crystal; system; functional; remark; energy difference from the wurtzite phase, E − E_wurtzite [meV per formula unit]
zb-Al₀.₇₅Sc₀.₂₅N:Ga with Ga on 25% of cation sites; stress-free, one quasi-random Al24Sc12Ga12N48 cell; HSE06 on r2SCAN+rVV10 geometries; not checked against measurements; 88.6
rock salt AlN with Si on 18.8% of the cation sites and compensating vacancies on 6.25% of the cation sites; stress-free, one quasi-random Al36Si9N48 cell; DFT-r2SCAN; the same calculation in r2SCAN+rVV10 missed its lab check; 383.6
Mg/Zr co-substituted AlN in the layered hexagonal phase, kept flat, with cation-site fractions of 8.33% and 8.33%, respectively; stress-free, one quasi-random Al40Mg4Zr4N48 cell; DFT-PBEsol; not checked against measurements; 116.7
Si-doped rocksalt GaN with Si on 12.5% of cation sites and charge-compensating cation vacancies on 4.17%; stress-free, one quasi-random Ga40Si6N48 cell; r2SCAN+rVV10; this method missed its lab check; 791.1
zinc blende Ga0.75Sc0.25N with Al on 25% of the cation sites; stress-free, one quasi-random Ga24Sc12Al12N48 cell; r2SCAN+rVV10; not checked against measurements; 59.1
zb-AlN:Gd with Gd on 25% of cation sites; stress-free, one quasi-random Al36Gd12N48 cell; DFT-r2SCAN; not checked against measurements; 108.6
layered hexagonal (held flat) AlN with Zn on 12.5% of the cation sites and Ti on 12.5% of the cation sites; stress-free, one quasi-random Al36Zn6Ti6N48 cell; DFT-PBEsol; not checked against measurements; 124.3
rock salt Al0.67Sc0.33N with compensating vacancies on 2.08% of the cation sites and compensating vacancies on 2.08% of the N sites; stress-free, one quasi-random Al31Sc16N47 cell; DFT (LDA); the same calculation in r2SCAN+rVV10 missed its lab check; -30.0